Computed values

NbMoS2Se2 [P3m1, No. 156], neutral Va_Se (site 2 of 4), 36-atom host supercell; r2SCAN+D3(BJ); density of states within about 0.4 eV of the Fermi energy 0.448 states/eV per atom
ZnO, (10-10) film, about 8 Å thick; AM05; IP 5.90 eV
Ti2Pd3 [Cmcm, No. 63], (001) surface, t_film = 9.3 Å; DFT (PBEsol); density of states within about 0.2 eV of the Fermi energy 0.961 states/eV per atom
Al7P3Sb2As2 [P1, No. 1]; MS2; computed band gap 1.65 eV
ordered Hf0.2Zr0.8 [P-6m2, No. 187], Y_Hf, with 16.7% yttrium; r2SCAN meta-GGA; density of states within about 0.4 eV of the Fermi energy 0.942 states/eV per atom
AsSbS3 [C2/m, No. 12]; DFT-LDA; ΔH_f -0.24 eV atom⁻¹
AgCuNiSn [Pm]; DFT (PBEsol); length of lattice vector a 4.976 Å; unit-cell edge length b 4.355 Å; unit cell dimension c 5.466 Å; ∠(a, c) of the conventional cell 90.92 deg
PbCd4S5 [C2/m, No. 12]; r2SCAN meta-GGA; length of lattice vector a 13.02 Å; unit-cell edge length b 3.930 Å; unit cell dimension c 9.640 Å; density ρ 6.330 g/cm^3; mean nearest-neighbor separation 2.712 Å; ∠(a, c) of the conventional cell 119.7 deg
PtPdGe2 [Pmn21]; MACE-MPA-0 (machine-learned potential); mean atomic volume 16.6 Å³/atom
Hf2NiCu [Amm2, No. 38], (010) surface, t_film = 4.8 Å; DFT (PBEsol); surface energy 2.07 J/m2
WMo2Si6 [C222, No. 21], neutral Si_W, supercell size: 36 atoms, reference: pure elements; DFT-LDA (remark: doubtful: it includes the strain energy of another functional's geometry); ΔE_f 4.38 eV
monoclinic Ga2O3, (100) surface, t_film = 6.1 Å; PBE+D3; IP 7.00 eV